Relaxed structures from a DFT study of the aqueous cleavage of the Si-O bond of Si(CH3)2(OH)-OSi(OH)3 (a cluster model of a low-k organosilicate) by acid hydrolysis with H3O⁺; 3 further explicit waters

They can include metastable forms and fragments. Learned potentials proposed many of the starting structures.

The products' complex (2 C, 19 H, 9 O and 2 Si atoms, charge +1, singlet), relaxed in B3LYP-D4 in a continuum of water:
32
pbc="F F F"
C 0.344 -0.319 -1.692
Si -0.162 1.39 -1.237
C -1.243 2.316 -2.393
O -0.728 1.524 0.299
O -1.944 -2.289 0.229
Si -1.905 -1.614 1.713
O -2.789 -2.482 2.79
O -2.568 -0.118 1.623
O -0.398 -1.604 2.34
O 1.074 0.7 2.116
O 3.149 1.268 0.235
O 1.388 2.238 -1.23
O 0.157 -3.748 -0.636
H 1.016 -0.746 -0.93
H 0.861 -0.325 -2.665
H -0.544 -0.964 -1.763
H -2.253 1.874 -2.39
H -1.328 3.373 -2.095
H -0.847 2.266 -3.42
H -0.094 1.296 1.033
H -3.634 -2.854 2.497
H -2.088 0.536 1.07
H 0.17 -0.804 2.247
H -1.181 -2.854 -0.059
H 1.921 0.79 1.631
H 1.184 1.195 2.943
H 3.644 0.549 -0.195
H 3.818 1.91 0.531
H 2.19 1.855 -0.636
H 1.422 3.213 -1.226
H 0.456 -4.427 -0.011
H 0.913 -3.145 -0.722
